Calculated properties

crystal, case, functional, remark, standard Gibbs energy change at 25 °C [kJ/mol]
"aqueous conversion of [La(H2PO4)(H2O)8]²⁺ (tricapped trigonal prismatic, singlet, ligand bound by 1 phosphoryl O, protonated at phosphoryl O ×2) to [La(H2PO4)(H2O)8]²⁺ (tricapped trigonal prismatic, singlet, ligand bound by 1 phosphoryl OH, protonated at coordinated phosphoryl O and phosphoryl O)", "ligand, in any protonation state: phosphate", LC-ωPBE-D3(BJ)/SMD//B3LYP-D4 with no outer waters, not checked against measurements, 14.0
"aqueous conversion of [BaCl(H2O)7]⁺ (square antiprismatic, singlet) to [BaCl(H2O)8]⁺ (capped square antiprismatic, singlet)", balanced with H2O(l), ωB97M-V/SMD//B3LYP-D4 with 12 explicit outer waters and a learned potential's vibrations, not checked against measurements; unsure by about 10 kJ/mol; a structure keeps a stray imaginary mode, 3.0
"aqueous conversion of [Co(C3H3O4)(H2O)5]⁺ (octahedral, quartet, ligand bound by 1 carboxyl O, protonated at carboxyl O) to [Co(C3H3O4)(H2O)4]⁺ (octahedral, quartet, ligand bound by 2 carboxyl O, protonated at carboxyl O)", "balanced by liquid water; ligand, in any protonation state: malonate", LC-ωPBE-D3(BJ)/SMD//B3LYP-D4 with no outer waters, not checked against measurements, 3.6
"the aqueous conversion of [MoO2(C2H3O2)(C2H4O2)(OH)(H2O)] (distorted octahedral, singlet, ligand bound by 2 carboxyl O, protonated at carboxyl O) to [MoO2(C2H3O2)(C2H4O2)(OH)] (octahedral, singlet, ligand bound by 3 carboxyl O, protonated at carboxyl O)", "balanced by liquid water; ligand, in any protonation state: acetate", LC-ωPBE-D3(BJ)/SMD//B3LYP-D4 with no outer waters, not checked against measurements, -13.8
"aqueous conversion of [VF(OH)(H2O)4]⁺ (octahedral, triplet) to [VF(OH)(H2O)3]⁺ (trigonal bipyramidal, triplet)", balanced with H2O(l), PBE0-D3(BJ)/SMD//B3LYP-D4 with no outer waters, not checked against measurements, 14.6
"aqueous conversion of [B(C4H4O6)(OH)2]⁻ (tetrahedral, singlet, ligand bound by 1 alcohol O and 1 carboxyl O, protonated at alcohol O and carboxyl O) to [B(C4H3O6)(OH)(H2O)]⁻ (tetrahedral, singlet, ligand bound by 1 alcohol O and 1 carboxyl O, protonated at alcohol O)", "balanced by liquid water; ligand, in any protonation state: L-tartrate", LC-ωPBE-D3(BJ)/SMD//B3LYP-D4 with no outer waters, not checked against measurements, 7.9
"aqueous conversion of [TeCl2(OH)2(H2O)] (distorted square pyramidal, singlet) to [TeCl2(OH)2] (seesaw, singlet)", balanced with H2O(l), LC-ωPBE-D3(BJ)/SMD//B3LYP-D4 with no outer waters, not checked against measurements, -7.9
"aqueous conversion of [In(C2H6O2)(H2O)5]³⁺ (octahedral, singlet, ligand bound by 1 alcohol OH, protonated at alcohol O and coordinated alcohol O) to [In(C2H6O2)(H2O)7]³⁺ (square antiprismatic, singlet, ligand bound by 1 alcohol OH, protonated at alcohol O and coordinated alcohol O)", "balanced by liquid water; ligand, in any protonation state: ethylene glycol", PBE0-D3(BJ)/SMD//B3LYP-D4 with no outer waters, not checked against measurements, 36.1
"the aqueous conversion of [Ti(C5H8NO2)(OH)3(H2O)] (distorted octahedral, singlet, ligand bound by 1 amine N and 1 carboxyl O) to [Ti(C5H9NO2)(OH)4] (trigonal bipyramidal, singlet, ligand bound by 1 carboxyl O, protonated at amine N)", "balanced by liquid water; ligand, in any protonation state: L-prolinate", LC-ωPBE-D3(BJ)/SMD//B3LYP-D4 with no outer waters, not checked against measurements, 20.5
"aqueous conversion of [Y(C2H5O7P2)(OH)(H2O)6]⁻ (dodecahedral, singlet, ligand bound by 1 phosphoryl O, protonated at alcohol O and phosphoryl O) to [Y(C2H5O7P2)(OH)(H2O)5]⁻ (square antiprismatic, singlet, ligand bound by 2 phosphoryl O, protonated at alcohol O and phosphoryl O)", "balanced by liquid water; ligand, in any protonation state: 1-hydroxyethane-1,1-diphosphonate", r²SCAN-D4/SMD//B3LYP-D4 with no outer waters, not checked against measurements, -7.7
"aqueous conversion of [Hf(C2H3O2)(OH)3(H2O)2] (distorted octahedral, singlet, ligand bound by 1 carboxyl O) to [Hf(C2H3O2)(OH)3(H2O)] (octahedral, singlet, ligand bound by 2 carboxyl O)", "balanced by liquid water; ligand, in any protonation state: acetate", LC-ωPBE-D3(BJ)/SMD//B3LYP-D4 with no outer waters, not checked against measurements, 0.8
"aqueous conversion of [Ru(C4H4O5)(H2O)4]⁺ (octahedral, doublet, ligand bound by 1 alcohol O and 1 carboxyl O, protonated at carboxyl O) to [Ru(C4H4O5)(H2O)3]⁺ (octahedral, doublet, ligand bound by 1 alcohol O and 2 carboxyl O, protonated at carboxyl O)", "balanced by liquid water; ligand, in any protonation state: L-malate", ωB97M-V/SMD//B3LYP-D4 with no outer waters, not checked against measurements, -0.2
"aqueous conversion of [HfCl3(H2O)5]⁺ (dodecahedral, singlet) to [HfCl3(H2O)3]⁺ (octahedral, singlet)", balanced with H2O(l), r²SCAN-D4/SMD//B3LYP-D4 with no outer waters, not checked against measurements, -10.9
"the aqueous conversion of [Cu(C2H4NO2)(H2O)3]⁺ (square pyramidal, doublet, ligand bound by 1 O on N and 1 carbonyl O, protonated at amide N) to [Cu(C2H4NO2)(H2O)2]⁺ (square planar, doublet, ligand bound by 1 O on N and 1 carbonyl O, protonated at amide N)", "balanced by liquid water; ligand, in any protonation state: acetohydroxamate", ωB97M-V/SMD//B3LYP-D4 with no outer waters, not checked against measurements, 8.0
"aqueous conversion of [Ca(C2H4NO2)(H2O)5]⁺ (pentagonal bipyramidal, singlet, ligand bound by 2 carboxyl O) to [Ca(C2H4NO2)(H2O)5]⁺ (pentagonal bipyramidal, singlet, ligand bound by 1 amine N and 1 carboxyl O)", "ligand, in any protonation state: glycinate", ωB97M-V/SMD//B3LYP-D4 with no outer waters, not checked against measurements, 0.1
"aqueous conversion of [MnCl2(H2O)4] (octahedral, sextet) to [MnCl2(H2O)3] (trigonal bipyramidal, sextet)", balanced with H2O(l), r²SCAN-D4/SMD//B3LYP-D4 with no outer waters, not checked against measurements, -0.4